{"compound": "bilayer AgGaP2Se6", "method": "r2SCAN+rVV10", "remark": "this method failed a lab check: work of separation", "separation work [J/m²]": 0.262}